When Fe₂Co₅Si(100) surface in Pbam, No. 55 (slab thickness = 12.0 Å) is calculated with hybrid DFT (HSE06) (remark: doubtful: it includes the strain energy of another functional's geometry), the specific surface energy is 2.05 J/m2.